Simulation summary

According to r2SCAN meta-GGA, a Ga atom (bonded to 4 O; 2.72 Å from the defect) at interstitial H (charge -1; as a hydroxyl; nearest metals Ga at 2.7 Å, Zn at 2.7 Å, In at 2.8 Å, In at 3.0 Å and In at 3.2 Å) in a-InGaZnO (In:Ga:Zn = 10:1:1) (remark: such values missed their lab check; a learned potential made the glass; it may ionize in a larger cell; metals trap two of the electrons, and in HSE06 such forms are almost never as stable as charge +1; includes a lasting rearrangement of the glass) has a nuclear quadrupole coupling constant C_Q of ⁷¹Ga of -11.9 MHz and a quadrupole asymmetry parameter η of 0.83.
At the HSE06 on r²SCAN geometries level, a Ga atom (bonded to 4 O at 1.82 to 1.90 Å) in amorphous In-Ga-Zn oxide (In:Ga:Zn = 2:3:1) (defect-free, quenched sample 3) (remark: such values missed their lab check; a learned potential made the glass; the sign means little, as η is near 1) shows a nuclear quadrupole coupling constant C_Q of ⁷¹Ga of 13.2 MHz.
At the HSE06 on r²SCAN geometries level, a Ga atom (bonded to 4 O; 2.52 Å from the defect) at interstitial H (charge -1; as a hydroxyl; nearest metals Ga at 2.5 Å, In at 2.6 Å, Zn at 2.6 Å, Zn at 3.0 Å and In at 3.1 Å) in a-InGaZnO (In:Ga:Zn = 3:2:1) (remark: such values missed their lab check; a learned potential made the glass; it may ionize in a larger cell; metals trap two of the electrons, and in HSE06 such forms are almost never as stable as charge +1; includes a lasting rearrangement of the glass; the sign means little, as η is near 1) shows a nuclear quadrupole coupling constant C_Q of ⁷¹Ga of -27.7 MHz.
According to LAK on r²SCAN geometries, a Ga atom (bonded to 5 O; to 4 O without the defect; 2.60 Å from the defect) at interstitial H (charge -1; as a hydroxyl; nearest metals Ga at 2.4 Å, Ga at 2.5 Å, Ga at 2.6 Å, Ga at 2.6 Å and Ga at 2.9 Å) in amorphous Ga2O3 (remark: such values missed their lab check; a learned potential made the glass; metals trap two of the electrons; includes a lasting rearrangement of the glass) has a nuclear quadrupole coupling constant C_Q of ⁷¹Ga of -14.3 MHz.
According to HSE06 on r²SCAN geometries, a Ga atom (bonded to 5 O at 1.87 to 1.98 Å) in a-InGaO (In:Ga = 1:5) (defect-free, melt-quenched sample 3) (remark: such values missed their lab check; a learned potential made the glass; the sign means little, as η is near 1) has a nuclear quadrupole coupling constant C_Q of ⁷¹Ga of 15.5 MHz.
According to HSE06 on r²SCAN geometries, a Ga atom (bonded to 4 O and 1 H; to 4 O without the defect; 1.84 Å from the defect) at an O vacancy holding two H (charge 0; as two H on metals; the missing O was bonded to 1 In, 1 Ga and 2 Zn; nearest metals Zn at 1.9 Å, Zn at 2.0 Å, In at 2.2 Å, Ga at 2.3 Å and Ga at 3.6 Å) in a-InGaZnO (In:Ga:Zn = 1:4:1) (remark: such values missed their lab check; a learned potential made the glass; includes a lasting rearrangement of the glass) has a nuclear quadrupole coupling constant C_Q of ⁷¹Ga of -14.2 MHz.
At the r2SCAN meta-GGA level, a Ga atom (bonded to 4 O; 3.02 Å from the defect) at interstitial H (charge +1; as a hydroxyl; nearest metals Ga at 2.3 Å, Zn at 2.4 Å, Zn at 2.8 Å, Ga at 3.0 Å and Ga at 3.3 Å) in a-GaZnO (Ga:Zn = 5:1) (remark: such values missed their lab check; a learned potential made the glass) shows a nuclear quadrupole coupling constant C_Q of ⁷¹Ga of 24.8 MHz and a quadrupole asymmetry parameter η of 0.29.
According to r2SCAN meta-GGA, a Ga atom (bonded to 5 O at 1.86 to 2.02 Å) in amorphous In-Ga-Zn oxide (In:Ga:Zn = 1:3:2) (defect-free, quenched sample 6) (remark: such values missed their lab check; a learned potential made the glass) has a nuclear quadrupole coupling constant C_Q of ⁷¹Ga of -7.9 MHz and a quadrupole asymmetry parameter η of 0.23.
At the r2SCAN meta-GGA level, a Ga atom (bonded to 4 O; 3.24 Å from the defect) at interstitial H (charge -1; as H on metal; nearest metals Zn at 1.6 Å, Zn at 1.7 Å, Zn at 2.8 Å, Ga at 3.0 Å and Zn at 3.1 Å) in amorphous Ga-Zn oxide (Ga:Zn = 2:1) (remark: such values missed their lab check; a learned potential made the glass; usually not the lowest form at this charge) shows a nuclear quadrupole coupling constant C_Q of ⁷¹Ga of 18.2 MHz and a quadrupole asymmetry parameter η of 0.40.
According to LAK on r²SCAN geometries, a Ga atom (bonded to 4 O; 2.60 Å from the defect) at interstitial H (charge -1; as a hydroxyl; nearest metals Zn at 2.3 Å, Zn at 2.4 Å, Ga at 2.6 Å, Zn at 2.6 Å and In at 3.0 Å) in amorphous In-Ga-Zn oxide (In:Ga:Zn = 1:3:6) (remark: such values missed their lab check; a learned potential made the glass; metals trap two of the electrons, and in HSE06 such forms are almost never as stable as charge +1; includes a lasting rearrangement of the glass) has a nuclear quadrupole coupling constant C_Q of ⁷¹Ga of 14.0 MHz.
According to HSE06 on r²SCAN geometries, a Ga atom (bonded to 5 O; 2.72 Å from the defect) at an O vacancy holding two H (charge +2; as one H on metal and a hydroxyl; the missing O was bonded to 2 In and 1 Ga; nearest metals Ga at 1.9 Å, In at 2.3 Å, In at 2.4 Å, In at 3.4 Å and Ga at 3.5 Å) in a-InGaO (In:Ga = 1:2) (remark: such values missed their lab check; a learned potential made the glass; includes a lasting rearrangement of the glass) has a nuclear quadrupole coupling constant C_Q of ⁷¹Ga of 25.2 MHz.
According to HSE06 on r²SCAN geometries, a Ga atom (bonded to 4 O at 1.82 to 1.86 Å) in a-InGaZnO (In:Ga:Zn = 3:1:1) (defect-free, melt-quenched sample 8) (remark: such values missed their lab check; a learned potential made the glass) has a nuclear quadrupole coupling constant C_Q of ⁷¹Ga of 15.4 MHz.
According to HSE06 on r²SCAN geometries, a Ga atom (bonded to 4 O; 3.79 Å from the defect) at interstitial H (charge -1; as H on metal; nearest metals Ga at 1.5 Å, Ga at 2.6 Å, Zn at 2.9 Å, Zn at 3.0 Å and Ga at 3.1 Å) in a-GaZnO (Ga:Zn = 1:2) (remark: such values missed their lab check; a learned potential made the glass; usually not the lowest form at this charge; includes a lasting rearrangement of the glass) has a nuclear quadrupole coupling constant C_Q of ⁷¹Ga of 12.6 MHz.
At the LAK on r²SCAN geometries level, a Ga atom (bonded to 4 O; 3.33 Å from the defect) at interstitial H (charge -1; as a hydroxyl; nearest metals Ga at 2.4 Å, Ga at 2.5 Å, In at 3.1 Å, Ga at 3.3 Å and Ga at 3.3 Å) in a-InGaZnO (In:Ga:Zn = 1:2:1) (remark: such values missed their lab check; a learned potential made the glass; metals trap two of the electrons, and in HSE06 such forms are almost never as stable as charge +1; includes a lasting rearrangement of the glass) shows a nuclear quadrupole coupling constant C_Q of ⁷¹Ga of 16.7 MHz.
At the LAK on r²SCAN geometries level, a Ga atom (bonded to 4 O; 3.78 Å from the defect) at interstitial H (charge -1; as a hydroxyl; nearest metals Zn at 2.4 Å, Ga at 2.4 Å, Zn at 2.4 Å, Zn at 2.6 Å and Ga at 3.2 Å) in amorphous Ga-Zn oxide (Ga:Zn = 1:1) (remark: such values missed their lab check; a learned potential made the glass; metals trap two of the electrons; includes a lasting rearrangement of the glass) shows a nuclear quadrupole coupling constant C_Q of ⁷¹Ga of -13.9 MHz.